DFT results

Task: estimate the r²SCAN result for an O atom (bonded to 1 Ga and 2 Zn; to 2 Ga and 2 Zn without the defect; 3.16 Å from the defect) at an O vacancy (charge +2; the missing O was bonded to 1 In, 1 Ga and 1 Zn; nearest metals Zn at 2.1 Å, In at 2.5 Å, Ga at 3.0 Å, Ga at 3.1 Å and Ga at 3.5 Å) in InGaZnO4 quenched into the amorphous state at 270 K ps⁻¹ (remark: such values missed their lab check; a learned potential made the glass).
Answer: ¹⁷O quadrupole coupling constant (C_Q) 4.87 MHz and electric field gradient asymmetry parameter 0.80

Task: estimate the r²SCAN result for an O atom (bonded to 2 In and 1 Ga; 2.70 Å from the defect) at interstitial H (charge -1; as H on metal; nearest metals In at 1.9 Å, In at 2.0 Å, In at 2.2 Å, Zn at 2.9 Å and Ga at 3.2 Å) in amorphous InGaZnO_x (In/Ga/Zn molar ratio 2/2/1) (remark: such values missed their lab check; a learned potential made the glass; usually not the lowest form at this charge).
Answer: ¹⁷O quadrupole coupling constant (C_Q) 4.74 MHz and electric field gradient asymmetry parameter 0.11

Task: estimate the r²SCAN result for an O atom (bonded to 1 In, 1 Ga and 1 Zn; 2.51 Å from the defect) at an O vacancy holding one H (charge +1; as H on metal; the missing O was bonded to 3 Ga; nearest metals Ga at 1.7 Å, Ga at 1.9 Å, Ga at 2.0 Å, Zn at 3.5 Å and Zn at 3.5 Å) in amorphous InGaZnO_x (In/Ga/Zn molar ratio 1/3/2) (remark: such values missed their lab check; a learned potential made the glass).
Answer: ¹⁷O quadrupole coupling constant (C_Q) 5.68 MHz and electric field gradient asymmetry parameter 0.68